Simulation summary

formula; space group; system; method; remark; -d ln D/d(1/k_BT) at 300 °C, D being the net-transport (not tracer) diffusivity of Al along a [eV]; log₁₀(D_a / cm² s⁻¹) for net Al transport at 100 °C (non-tracer); log₁₀(D_a / cm² s⁻¹) for net Al transport at 300 °C (non-tracer); log₁₀(D_a / cm² s⁻¹) for net Al transport at 400 °C (non-tracer); Arrhenius prefactor of the a-axis net-transport (non-tracer) diffusivity of Al [cm²/s]; a-axis diffusion activation volume of Al for net transport, not tracer diffusion [atomic volumes]
Al6Re; Cmcm; Re-rich by 0.2 at.%; r2SCAN + transition-state theory with r2SCAN vibrations; "this method missed its lab check on diffusion in compounds; a lower path may exist"; 1.78; -27.1; -18.7; -16.4; 0.001; 0.73